Compound	Space group	System	lab value	Functional	Result
KTlBr<sub>2</sub>	P4/mmm, no. 123	-	-	DFT-r2SCAN	density 4.56 g/cm³; energy above competing phases 0 meV/atom; cohesive energy 2.88 eV/atom
Pb<sub>2</sub>ZnF<sub>6</sub>	Aea2, no. 41	-	-	r2SCAN+rVV10	density 7.96 g/cm³; energy above competing phases -12 meV/atom; cohesive energy 4.08 eV/atom
Cu<sub>2</sub>Mn<sub>3</sub>O<sub>8</sub>	C2/m, no. 12	-	density = 5.23 g/cm³ (monoclinic, single crystal, directly measured density, not X-ray)	DFT-r2SCAN	density 5.36 g/cm³; energy above competing phases 16 meV/atom; cohesive energy 4.70 eV/atom
LuTaO<sub>4</sub>	P2<sub>1</sub>/c, no. 14	no spin	LuTaO4 (phase not stated): density = 9.75 g/cm³	DFT-r2SCAN	density 10.32 g/cm³; cohesive energy 7.41 eV/atom
GdV<sub>2</sub>Ru<sub>4</sub>Si<sub>2</sub>	P4/nmm, no. 129	-	-	DFT-r2SCAN	density 8.71 g/cm³; energy above competing phases -18 meV/atom; cohesive energy 6.00 eV/atom; states at Fermi level 0.51 per eV per atom
OsO<sub>3</sub>	Pmmm, no. 47	-	-	DFT-r2SCAN	density 7.33 g/cm³; cohesive energy 5.22 eV/atom; states at Fermi level 0.33 per eV per atom
B<sub>2</sub>O<sub>3</sub>	P2<sub>1</sub>2<sub>1</sub>2<sub>1</sub>, no. 19	-	B2O3 (amorphous, vitreous): density = 1.81 g/cm³; B2O3 (hexagonal, P3121): cohesive energy = 6.4718 eV per atom (0 K)	r2SCAN+rVV10	density 2.32 g/cm³; energy above competing phases 86 meV/atom; cohesive energy 6.73 eV/atom
LiCoBO<sub>3</sub>	P-1, no. 2	-	-	DFT-r2SCAN	density 3.57 g/cm³; energy above competing phases 47 meV/atom; cohesive energy 5.56 eV/atom
Rb<sub>13</sub>O<sub>7</sub>	Imm2, no. 44	-	-	DFT-r2SCAN	density 3.81 g/cm³; energy above competing phases 36 meV/atom; cohesive energy 2.51 eV/atom; states at Fermi level 0.68 per eV per atom
Sr3FeO5	P4/mmm	-	-	DFT-r2SCAN	density 5.24 g/cm³; energy above competing phases 10 meV/atom; cohesive energy 5.31 eV/atom; states at Fermi level 0.09 per eV per atom
SrCr<sub>2</sub>O<sub>4</sub>	Fd-3m, no. 227	-	-	DFT-PBE	density 4.77 g/cm³; cohesive energy 5.34 eV/atom
SmSI	R-3m, no. 166	-	density = 5.25 g/cm³ (rhombohedral, direct density measurement)	DFT-PBE	density 4.72 g/cm³; energy above competing phases -25 meV/atom
Li<sub>3</sub>TlTiSe<sub>4</sub>	P-43m, no. 215	-	-	r2SCAN+rVV10	density 3.88 g/cm³; energy above competing phases 67 meV/atom; cohesive energy 3.71 eV/atom
Ba<sub>5</sub>Co<sub>2</sub>Nb<sub>2</sub>O<sub>14</sub>	P-3m1, no. 164	-	-	r2SCAN+U	density 5.71 g/cm³; energy above competing phases 54 meV/atom
PtSnSe	Pca2<sub>1</sub>, no. 29	-	-	DFT-PBE	density 10.12 g/cm³; energy above competing phases -81 meV/atom; cohesive energy 4.34 eV/atom
Na<sub>2</sub>PdAs<sub>2</sub>	P2<sub>1</sub>/c, no. 14	-	-	DFT-r2SCAN	density 5.00 g/cm³; cohesive energy 2.96 eV/atom
CoAsTe	Pbca, no. 61	-	-	DFT-r2SCAN	density 7.90 g/cm³; energy above competing phases 1 meV/atom; cohesive energy 3.51 eV/atom
Tl<sub>4</sub>BiO<sub>2</sub>F<sub>3</sub>	P4/nmm, no. 129	-	-	DFT (LDA)	density 9.35 g/cm³
α-cristobalite SiO<sub>2</sub>	-	-	density = 2.3 g/cm³ (low cristobalite, 296 K), cohesive energy = 6.4 eV per atom (α-cristobalite)	DFT-PBE	density 2.17 g/cm³; cohesive energy 6.38 eV/atom
strontium scandium protactinium oxide Sr2ScPaO6	Fm-3m, #225	spin-restricted	-	DFT-r2SCAN	density 6.03 g/cm³; cohesive energy 6.66 eV/atom
LiTh2Co3	P63/mmc	no spin	-	DFT-r2SCAN	density 11.14 g/cm³; cohesive energy 4.47 eV/atom; states at Fermi level 0.461 per eV per atom
YPtSi	P-62m	-	-	DFT-r2SCAN	density 9.23 g/cm³; energy above competing phases 159 meV/atom; cohesive energy 5.96 eV/atom; states at Fermi level 0.27 per eV per atom
LaPdGe	I4<sub>1</sub>md, no. 109	-	-	DFT-r2SCAN	density 7.60 g/cm³; energy above competing phases 7 meV/atom; cohesive energy 4.98 eV/atom; states at Fermi level 0.55 per eV per atom
La<sub>2</sub>SI<sub>2</sub>	R-3m, no. 166	-	-	r2SCAN+rVV10	density 5.50 g/cm³; energy above competing phases -40 meV/atom; cohesive energy 4.91 eV/atom; states at Fermi level 0.28 per eV per atom